First-principles data

Task: estimate the GGA-PBEsol result for a Fe2Ru(100) slab (Fmmm) (t_film = 7.2 Å).
Answer: net magnetic moment μ 1.86 Bohr magnetons per atom

Q: What does LDA give for a B20 MnSi(001) slab (t_film = 9.0 Å)?
A: The net magnetic moment μ is 0.78 Bohr magnetons per atom.